First-principles data

[r2SCAN meta-GGA] CaTi2Te5 (Cmcm): density = 5.54 g/cm³, energy above competing phases = 103 meV/atom, cohesive energy = 3.85 eV/atom, states at Fermi level = 0.13 per eV per atom
[r2SCAN meta-GGA] NbCrMnGaC2 (P-6m2): energy of formation = -0.30 eV per atom
[r2SCAN meta-GGA] Nb3V2Te4 (C2/m): largest atomic moment = 1.86 μB, magnetisation = 0.00 T, lead of parallel spins over the best other order = -13 meV per magnetic atom
[derived from the RPA on the volume (on r2SCAN's orbitals)] SrCaTi2O6 (Cmcm): density by the RPA = 4.59 g/cm³
[r2SCAN meta-GGA] YMn2Al2 (I4/mmm): largest atomic moment = 3.74 μB, magnetisation = 0.00 T, size of the spin polarisation at Fermi level = 0.00 %, lead of parallel spins over the best other order = -150 meV per magnetic atom
[r2SCAN meta-GGA] Mn2SnGe (P6/mmm): theoretical band gap = 0.00 eV
[r2SCAN meta-GGA] YRhSb (P-62m): net moment = 0.00 μB per atom
[r2SCAN+U] Mg2MnVO4 (Pmma): net moment = 0.00 μB per atom